DFT results

Ba2CaIr (Immm) by r²SCAN+rVV10 => absorption of a small sphere in water (400 to 700 nm) 24 μm²/μm³, absorption of a small sphere in water (700 to 1350 nm) 8.4 μm²/μm³
BeTeZr (Cmmm) by r²SCAN+rVV10 => electrons per atom (filled shells, Zr 4d) 3.0, band centre from the Fermi level (filled shells, Zr 4d) -2.25 eV, electrons per atom (filled shells, Te 5s) 1.7, band centre from the Fermi level (filled shells, Te 5s) -11.74 eV, electrons per atom (filled shells, Te 5p) 4.2, band centre from the Fermi level (filled shells, Te 5p) -3.48 eV
AgBa2O6W (C2/m) by DFT (r2SCAN) => magnetic moment 0.00 μB/atom
BaO3Zr (Imma) by DFT (r2SCAN) => elastic constant (C44) 91.0 GPa, elastic constant (C55) 101 GPa, elastic constant (C66) 89.0 GPa
CHf3Rh (Cmcm) by DFT (r2SCAN) => resistivity times mean free path along worst axis 25.5 ×10⁻¹⁶ Ω m²
Ag3Mg2 (C2/m) by DFT (r2SCAN) => unscreened plasma energy of free electrons 7.87 eV, least unscreened plasma energy over polarisations 7.64 eV, lowest plasmon 8.29 eV, plasmonic quality −ε1/ε2 at 633 nm 1.3, sunlight absorbed by an opaque piece 19 %, daylight through a 10 nm film 31 %
In4IrPtSr2 (Amm2) by DFT (r2SCAN) => calculated band gap 0.00 eV
Ta4SiSb2 (I4/mcm) by DFT (r2SCAN) => field gradient Vzz (Sb) 6.83 ×10²¹ V/m², field gradient's asymmetry (Sb) 0.03, quadrupole coupling size (Sb) 89.7 MHz, highest NQR line (Sb) 26.9 MHz